Simulation summary

ordered In0.5Ga0.5AlSe3 (Cm), +2.4% biaxial strain in the (001) plane by DFT-LDA -> elastic strain energy 6.887 meV per atom, mean in-plane stress σ∥ (positive = tensile) 1.786 GPa
GeSi2N4 (P21/m), -2.4% biaxial strain in the (001) plane by PET-MAD-S 1.6 (machine-learned potential) -> elastic strain energy 17.23 meV per atom, mean in-plane stress σ∥ (positive = tensile) -10.84 GPa
NaLiIr2O4 (P2/m), -1.2% biaxial strain in the (010) plane by SevenNet-0 (machine-learned potential) -> elastic strain energy 1.169 meV per atom, mean in-plane stress σ∥ (positive = tensile) -1.338 GPa
HfSeTe, sheet, +4.8% biaxial strain in its plane by DFT (PBE) -> elastic strain energy 34.93 meV per atom, average in-plane stress (tensile positive) 2.680 N/m